| Compound | System | Theory | Remark | C-Hf separation at the saddle point (bond formed in the reaction) [Å] | Al-F separation at the saddle point (bond formed in the reaction) [Å] | Al-C separation at the saddle point (bond broken in the reaction) [Å] | F-Hf separation at the saddle point (bond broken in the reaction) [Å] | Lower-bound estimate of the imaginary harmonic frequency at the transition state [1/cm] |
|---|---|---|---|---|---|---|---|---|
| amorphous HfF4 | ligand transfer F* + AlCl(CH3)2 → CH3* + AlFCl(CH3), which hands CH3 to a top Hf atom (originally bonded to 6 F), 1.39 nm² cell | r²SCAN+rVV10 | one site of one small amorphous model | 2.37 | 1.74 | 2.27 | 2.24 | 63 |